Calculated properties

rev-vdW-DF2 predicts that the BH2N(C(CH3)(NCH3))(CH3) adsorbate on the Ni(111) slab has an adsorption-induced change in zero-point energy of 0.01 eV, a net Bader charge of the adsorbate of -0.24 e, an adsorption-induced work function change at a coverage of one adsorbate per 0.85 nm² of -1.93 eV and a highest harmonic vibrational frequency of the adsorbate of 3084 1/cm.

BEEF-vdW on rev-vdW-DF2 geometries gives an ordered monolayer of the sulfonic acid C10H5F17O3S (R-SO3H → RSO3* + H*, R = 1H,1H,2H,2H-perfluorodecyl, H* on a surface anion) on bare Cu2O(111) (2.15 molecules per nm², 2 per cell) (remark: not checked against measurements; a non-stoichiometric surface may be more stable; includes a rearrangement of the surface) a reaction energy per molecule relative to the uncoated surface and gas-phase molecules (negative = favorable) of -2.59 eV.

r2SCAN+rVV10 on rescaled rev-vdW-DF2 geometries predicts that As in place of one Si atom in the top plane of the Ru/Si-terminated CsCl-type RuSi(110) surface (remark: the same calculation in rev-vdW-DF2 missed its lab check on pure metals) has an E_subst for As replacing Si, with μ(As) = E(AsH3, gas) − (3/2)E(H2, gas) and μ(Si) = E(solid Si) per atom of -0.52 eV and a segregation energy relative to the equivalent site 4.2 Å below the surface (negative if this site is favored) of -1.52 eV.

ωB97M-V//ωB97X-D3(BJ) gives NH2⁻ loss from In(NH2)2⁻ to form In(NH2) in the gas phase (remark: not checked against measurements) a dissociation energy at 0 K of 2.34 eV.